First-principles data

[HSE06] BiSb2ScTe6, 2D sheet (remark: doubtful): conduction band minimum below the vacuum level = 3.9 eV
[r²SCAN] N5Ti8 in P-4m2: lattice parameter a = 4.187 Å, lattice parameter c = 8.595 Å, density = 4.991 g/cm^3, average nearest-neighbor distance = 2.054 Å
[CHGNet 0.3.0+D3(BJ) (machine-learned potential)] ordered Hf0.25Ti0.75O2 in C2/m, under +1.2% shear between [001] and [010]: elastic strain energy = 0.446 meV/atom, σ_shear = 1.076 GPa
[PET-OMAD-S+D3(BJ) (machine-learned potential)] InSbSe2Te in R3m: average volume per atom = 26 Å³ per atom